According to rigid-ion Morse (force field), MgCaO₂ in Pmmn has a Voigt–Reuss–Hill shear modulus of 72.68 GPa, a modulus of elasticity (Hill average) of 185.2 GPa, a νH of 0.274, a polycrystalline longitudinal elastic wave velocity vl of 8.242 km/s, a vt (polycrystal) of 4.599 km/s and a Debye temperature from elastic constants of 672.6 K.
At the vdW-DF3-opt1 level, Nb₂CuSi₂ in Immm shows a near-Fermi-level density of states (DOS, window half-width ≈ 0.2 eV) of 0.460 states/eV per atom.
According to GW (G₀W₀@PBEsol), YSc₂InN₄ in P2/m has a computed band-gap energy of 1.6 eV.
At the r²SCAN level, the (001) surface of Co8Al in I4/mmm (7.0 Å film) shows a net magnetization of 1.6 μB per atom.
At the HSE06 level, the (010) surface of Ti2TaNb3 in P-1 (5.3 Å film) shows a near-Fermi-level density of states (DOS, window half-width ≈ 0.2 eV) of 1.053 states/eV per atom.
At the HISS+SOC level, a two-dimensional (2D) nanosheet of WReS₄ shows an ionisation energy of 6.4 eV.
According to sX-LDA, the (001) β-sodium borohydride surface in P4₂/nmc (11.6 Å slab) (remark: doubtful: it includes the strain energy of another functional's geometry) has a surface energy γ of 0.2 J/m^2.
According to rVV10, substitutional Br on the Se site (site 3 of 5) in NbMo₃S₃Se₅ in Cm (1 in every 10 substituted) has a near-Fermi-level density of states (DOS, window half-width ≈ 0.4 eV) of 0.381 states/eV per atom.